DFT results

* Mo<sub>2</sub>W<sub>2</sub>S<sub>7</sub>Se in P3m1, -0.75% equibiaxial strain in (0001): rVV10 theoretical band gap E<sub>g</sub> 0.72 eV